Computed values

Calculations on triclinic WSb2O6 (P-1) with r2SCAN meta-GGA yield a heat of formation of -1.83 eV per atom.

Calculations on monoclinic ZrTi2NiPd3As4 (Pm) with r2SCAN meta-GGA yield a Zr 4d projected DOS at the Fermi level (states/eV per Zr atom) of 0.27, a Ti 3d projected DOS at the Fermi level (states/eV per Ti atom) of 0.44, a Ni 3d projected DOS at the Fermi level (states/eV per Ni atom) of 0.15, a Pd 4d projected DOS at the Fermi level (states/eV per Pd atom) of 0.077, an As 4s projected DOS at the Fermi level (states/eV per As atom) of 0.004 and an As 4p projected DOS at the Fermi level (states/eV per As atom) of 0.061.

With r2SCAN with spin–orbit coupling, we obtain for monoclinic C14H10IN (Cc) a SOC-corrected r2SCAN band gap of 3.41 eV.

Calculations on orthorhombic Sr2Pd5Cu5 (Pmmm) with r2SCAN meta-GGA yield a closest Cu–Cu contact distance of 2.57 Å, a NN Pd–Cu separation of 2.59 Å and a NN Sr–Pd separation of 2.95 Å.

With r2SCAN+rVV10, we obtain for orthorhombic LaPoBr (Pnma) a NN La–Br separation of 3.14 Å and a NN La–Po separation of 3.40 Å.

With r2SCAN meta-GGA, we obtain for tetragonal Mg2Ru2SnGe (P4mm) a Ge 4s orbital occupancy per atom of 1.5, an occupied Ge 4s band center relative to the Fermi level of -8.66 eV, a Ge 4p orbital occupancy per atom of 3.1 and an occupied Ge 4p band center relative to the Fermi level of -3.02 eV.

With r2SCAN+U, we obtain for monoclinic CsCoF3 (C2/m) a B/G of 2.18, a longitudinal wave speed cL of 3.94 km/s, a shear wave velocity of 2.10 km/s, a mean sound speed of 2.35 km/s, a characteristic Debye temperature Θ of 274 K and a minimum phonon thermal conductivity of 0.70 W m⁻¹ K⁻¹.

Calculations on rhombohedral ordered Ga0.25Al1.75O3 (R-3) with r2SCAN meta-GGA yield a bulk modulus of 254 GPa.

Calculations on orthorhombic K8Bi2Po (Immm) with r2SCAN+rVV10 yield an average Bader charge of K of 0.71 e, an average Bader charge of Bi of -2.06 e and an average Bader charge of Po of -1.57 e.

Calculations on LiCr5Se8 (Cm) with r2SCAN shifted to the HSE06 gap yield a static refractive index n(0) of 3.24, an ε∞ of 10.5, a refractive index at a wavelength of 589 nm of 3.37, a static electronic birefringence of 0.182, a birefringence Δn at 589 nm of 0.469 and an absorption threshold for vertical transitions at α = 1 μm⁻¹ of 1.21 eV.

With r2SCAN meta-GGA, we obtain for tetragonal Cs8Au5I (I-4) an average Bader charge of Cs of 0.72 e, an average Bader charge of Au of -0.98 e and an average Bader charge of I of -0.83 e.

Calculations on orthorhombic Sc4SnSbO (Cmcm) with r2SCAN meta-GGA yield a Fermi-level density of states of 0.61 per eV per atom.